{"compound": "Sr2PtCu2", "space_group": "Immm, No. 71", "method": "r2SCAN meta-GGA", "colour parameter L*": 72, "a* value": 3, "color parameter b*": 0.00, "C* (CIELAB color)": 3}
{"compound": "Ba3In2Sn7", "space_group": "R-3m, No. 166", "method": "r2SCAN meta-GGA", "average volume per atom [A^3/atom]": 32.0}